{"compound": "SrCu2Ga5", "space_group": "Immm", "system": "(011) surface, ending in Sr over Ga", "method": "r²SCAN", "work function [eV]": 2.27}
{"compound": "NdGeSi", "space_group": "Imma", "system": "(001) facet, top layer Ge, then Nd", "method": "r²SCAN", "work function [eV]": 4.46}
{"compound": "Ba4NiRhZn2", "space_group": "P-6m2", "system": "(0001) facet, top layer Ba, then RhZn", "method": "r2SCAN+rVV10", "work function [eV]": 2.57}
{"compound": "SrPdAu4", "space_group": "P-6m2", "system": "(0001) facet, top layer 3 Au, then SrPdAu", "method": "r²SCAN", "work function [eV]": 4.75}
{"compound": "Fe3NiN", "space_group": "Pm-3m", "system": "(111) facet, top layer Fe3Ni, then N", "method": "r²SCAN", "work function [eV]": 4.88}
{"compound": "V2FeGe", "space_group": "Ama2", "system": "(100) facet, top layer V, then VFeGe", "method": "r²SCAN", "work function [eV]": 3.38}
{"compound": "Sc6SiTe5", "space_group": "C2/m", "system": "(010) facet, top layer Te, then Te and 2 Sc", "method": "r²SCAN", "work function [eV]": 3.36}
{"compound": "Y6C2PSe3", "space_group": "C2/m", "system": "(001) facet, top layer Y, then Se", "method": "r²SCAN", "work function [eV]": 3.49}
{"compound": "VAuAl", "space_group": "P4/nmm", "system": "(101) facet, top layer Au, then V", "method": "r²SCAN", "work function [eV]": 3.90}
{"compound": "C14 zirconium dialuminide", "space_group": "P6_3/mmc", "system": "(10-11) facet, top layer a half-occupied layer of Zr, then ZrAl", "method": "r²SCAN", "work function [eV]": 3.76}
{"compound": "ScMg5In2", "space_group": "Amm2", "system": "(011) surface, ending in ScMg over MgIn", "method": "r²SCAN", "work function [eV]": 3.56}
{"compound": "CaMg2Ag2Sn2", "space_group": "R-3m", "system": "(10-11) surface, ending in half a plane of Sn over Ag", "method": "r²SCAN", "work function [eV]": 4.40}
{"compound": "Mn6N", "space_group": "C2/m", "system": "(001) facet, top layer N, then 3 Mn", "method": "r²SCAN", "work function [eV]": 5.02}
{"compound": "β-elemental tin", "system": "(110) facet, top layer a half-occupied layer of Sn, then Sn", "experimental value": "Sn (I41/amd): work function = 4.3 eV (clean surface)", "method": "r²SCAN", "work function [eV]": 4.16}
{"compound": "RhZn13", "space_group": "C2/m", "system": "(001) facet, top layer a half-occupied layer of Zn, then Zn and 2 Zn", "method": "r²SCAN", "work function [eV]": 4.20}
{"compound": "Ba3RuO7", "space_group": "P4/mbm", "system": "(100) facet, top layer Ba, then O", "method": "r²SCAN", "work function [eV]": 4.53}